DFT results

wurtzite AlN with Lu on 16.7% of the cation sites, (0001) film at -2% biaxial strain, one quasi-random Al40Lu8N48 cell, lowest unconstrained path found for polarization reversal in 48 formula units | DFT (PBEsol) (remark: not checked against measurements) | energy barrier for polarization reversal: 80.1 meV per formula unit
gas-phase reaction Ru(PhEt)(C4H6) → Ru(PhEt) + butadiene, C4H6: butadiene, PhEt: ethylbenzene | ωB97M-V//PBE0-D3(BJ) (remark: not checked against measurements; unsure, as CCSD(T) disagrees) | reaction enthalpy for bond cleavage at 298 K: 338.7 kJ mol⁻¹ | reaction Gibbs free energy at 298 K and 1 bar: 274 kJ mol⁻¹ | reaction Gibbs free energy at 500 K and 1 bar: 230 kJ mol⁻¹ | reaction Gibbs free energy at 700 K and 1 bar: 187 kJ mol⁻¹
β-Ga2O3, Si_Ga center, charge +1, at a 4-fold site of Ga, Cs symmetry, local vibrational mode: the 3rd highest of 4 | r2SCAN meta-GGA (remark: may lie within the host's longitudinal optical band) | fraction of the mode's kinetic energy localized on the defect's Si atom: 0.31 | mode kinetic energy fraction on O at 1.65 Å from the defect Si atom (higher value of 2 such neighbors): 0.25 | proportion of the vibrational mode's kinetic energy carried by an O neighbour 1.65 Å away from the Si of the defect (lesser share of 2 such neighbours): 0.22 | modal KE fraction (O neighbour, 1.66 Å from defect Si): 0.08
Ga-Zn-O in the amorphous phase (Ga:Zn at. ratio 5:1), O atom (bonded to 3 Ga; to 3 Ga and 1 Zn without the defect; 2.75 Å from the defect) at an O vacancy holding one H (charge -1; as H on metal; the missing O was bonded to 3 Ga; nearest metals Ga at 1.6 Å, Ga at 1.8 Å, Ga at 2.1 Å, Ga at 3.4 Å and Ga at 3.4 Å) | r2SCAN meta-GGA (remark: not checked against measurements; a learned potential made the glass; metals trap two of the electrons, and in HSE06 such forms are almost never as stable as charge +1; without the cell's charged background, about 0.2 eV higher per unit of positive charge; with the core hole its sign may differ) | initial-state ΔBE(O 1s) vs. the O mean in the defect-free film: 0.40 eV | O 1s binding energy shift in the initial-state approximation, relative to the same atom without the defect: -0.37 eV